First-principles data

compound & symmetry & case & method & remark & result \\
\hline
3R-molybdenum disulfide & No. 160 & point defect Ge_S, at the 3a Wyckoff position, CN = 3 (Mo), d_avg = 2.40 Å, growth conditions most favourable for incorporation, Δμ(Ge) = -0.18 eV, Δμ(S) = -1.4 eV, zero = pure element & r²SCAN+rVV10 with HSE06 band edges & not checked against measurements & defect formation energy ΔH_D,q (q = +1, E_F = E_V) 2.38 eV; defect formation energy ΔH_D,q (q = -1, E_F = E_V) 2.39 eV; defect formation energy ΔH_D,q (q = -2, E_F = E_V) 3.34 eV; midgap formation energy 1.68 eV \\
HZO & No. 4 & point defect In_Zr, ordered alloy, under the most favorable growth conditions for the defect, Δμ_In = -2.98 eV and Δμ_Zr = -9.04 eV relative to the elemental phases & r²SCAN with HSE06 band edges + a polaron self-interaction correction & not checked against measurements & defect formation energy ΔH_D,q (q = 0, E_F = E_V) 1.93 eV \\